Crystal	Case	Method	Remark	⁶⁷Zn NMR quadrupolar coupling parameter C_Q [MHz]
amorphous-phase InGaZnO4	Zn atom (bonded to 4 O at 1.95 to 2.10 Å), defect-free, melt-quenched sample 2	HSE06 on r²SCAN geometries	such values missed their lab check; a learned potential made the glass	20.5